First-principles data

r2SCAN predicts that ordered Ta₃.₅Nb₀.₅N₃ (space group C2/m, #12) has a longitudinal speed of sound in a polycrystal of 6.204 km/s, a transverse speed of sound in a polycrystal of 3.478 km/s and an elastic Debye temperature of 506.6 K.
optPBE-vdW gives Sr4Ca4Si3Ge (space group I4mm) a longitudinal speed of sound in a polycrystal of 4.503 km/s, a transverse speed of sound in a polycrystal of 2.595 km/s and an elastic Debye temperature of 272.0 K.
SevenNet-l3i5 (machine-learned potential) gives Sr6ZrO8 (space group Fm-3m) a longitudinal speed of sound in a polycrystal of 5.856 km/s, a transverse speed of sound in a polycrystal of 3.391 km/s and an elastic Debye temperature of 428.8 K.
PBEsol predicts that calcium nitride hydride (space group Fd-3m, #227) has a longitudinal speed of sound in a polycrystal of 6.778 km/s, a transverse speed of sound in a polycrystal of 4.125 km/s and an elastic Debye temperature of 543.8 K.
PBEsol gives Ni₆PdCo₃ (space group P2₁/m, #11) a longitudinal speed of sound in a polycrystal of 6.178 km/s, a transverse speed of sound in a polycrystal of 3.307 km/s and an elastic Debye temperature of 496.6 K.
PBEsol predicts that NpYH₄ (space group P4/mmm, #123) has a longitudinal speed of sound in a polycrystal of 4.259 km/s, a transverse speed of sound in a polycrystal of 2.328 km/s and an elastic Debye temperature of 342.7 K.
PBEsol predicts that Ta2W6NbMo (space group Amm2) has a longitudinal speed of sound in a polycrystal of 5.115 km/s, a transverse speed of sound in a polycrystal of 2.695 km/s and an elastic Debye temperature of 355.1 K.
PET-OMat-S (machine-learned potential) predicts that RhPtGe (space group F-43m) has a longitudinal speed of sound in a polycrystal of 4.577 km/s, a transverse speed of sound in a polycrystal of 2.286 km/s and an elastic Debye temperature of 301.1 K.
SevenNet-0+D3(BJ) (machine-learned potential) predicts that double perovskite AlLiK₂H₆ has a longitudinal speed of sound in a polycrystal of 6.266 km/s, a transverse speed of sound in a polycrystal of 3.633 km/s and an elastic Debye temperature of 533.2 K.
PBEsol predicts that Al6AsN5 (space group P31m) has a longitudinal speed of sound in a polycrystal of 9.055 km/s, a transverse speed of sound in a polycrystal of 5.126 km/s and an elastic Debye temperature of 742.5 K.
PBEsol predicts that W₄TaZr (space group P6₃mc, #186) has a longitudinal speed of sound in a polycrystal of 4.784 km/s, a transverse speed of sound in a polycrystal of 2.336 km/s and an elastic Debye temperature of 300.2 K.
SevenNet-0 (machine-learned potential) gives HfNbMn2 (space group Fm-3m) a longitudinal speed of sound in a polycrystal of 4.491 km/s, a transverse speed of sound in a polycrystal of 1.276 km/s and an elastic Debye temperature of 175.7 K.
MACE-MPA-0 (machine-learned potential) predicts that Ta₂ZnN₄ (space group Fd-3m, #227) has a longitudinal speed of sound in a polycrystal of 5.698 km/s, a transverse speed of sound in a polycrystal of 3.141 km/s and an elastic Debye temperature of 455.0 K.
PBEsol gives beryllium telluride (space group F-43m, #216) a longitudinal speed of sound in a polycrystal of 4.723 km/s, a transverse speed of sound in a polycrystal of 2.819 km/s and an elastic Debye temperature of 331.5 K.
r2SCAN gives NiPtFe₄ (space group Pmmm, #47) (remark: doubtful: it relaxed to a cell whose proportions differ from the given one's by over 8%) a longitudinal speed of sound in a polycrystal of 5.177 km/s, a transverse speed of sound in a polycrystal of 2.539 km/s and an elastic Debye temperature of 366.0 K.
PBEsol gives Y3ScBiTe3 (space group Amm2) a longitudinal speed of sound in a polycrystal of 3.968 km/s, a transverse speed of sound in a polycrystal of 2.102 km/s and an elastic Debye temperature of 231.1 K.
r2SCAN gives AlCo₃ (space group I4/mmm, #139) a longitudinal speed of sound in a polycrystal of 6.410 km/s, a transverse speed of sound in a polycrystal of 3.529 km/s and an elastic Debye temperature of 521.5 K.
PBEsol predicts that Pd₂Cr₅V (space group P-4m2, #115) has a longitudinal speed of sound in a polycrystal of 6.225 km/s, a transverse speed of sound in a polycrystal of 2.814 km/s and an elastic Debye temperature of 408.7 K.
HSE06 gives Sc₄CSeS₂ (space group Cmmm, #65) a longitudinal speed of sound in a polycrystal of 7.316 km/s, a transverse speed of sound in a polycrystal of 4.440 km/s and an elastic Debye temperature of 569.0 K.
PBEsol predicts that YSc2Hf3Ir6 (space group Immm) has a longitudinal speed of sound in a polycrystal of 4.258 km/s, a transverse speed of sound in a polycrystal of 2.014 km/s and an elastic Debye temperature of 261.8 K.
PBEsol gives GaFe₄V₃ (space group Pmmm, #47) a longitudinal speed of sound in a polycrystal of 6.685 km/s, a transverse speed of sound in a polycrystal of 3.360 km/s and an elastic Debye temperature of 499.2 K.
HSE06 gives RhZrAs (space group F-43m, #216) a longitudinal speed of sound in a polycrystal of 5.640 km/s, a transverse speed of sound in a polycrystal of 2.898 km/s and an elastic Debye temperature of 366.1 K.
PBEsol predicts that Rh₃RuOs₂Ba₃P₆ (space group F222, #22) has a longitudinal speed of sound in a polycrystal of 4.747 km/s, a transverse speed of sound in a polycrystal of 2.674 km/s and an elastic Debye temperature of 329.6 K.
PBEsol gives cubic antiperovskite Na₃TeH a longitudinal speed of sound in a polycrystal of 4.015 km/s, a transverse speed of sound in a polycrystal of 2.457 km/s and an elastic Debye temperature of 293.5 K.